Calculated properties

| compound | space group | functional | computed electronic band gap E<sub>g</sub> with SOC included [eV] |
|---|---|---|---|
| Bi<sub>3</sub>CmRu<sub>4</sub>O<sub>14</sub> | R-3m, rhombohedral | r2SCAN | 0.00 |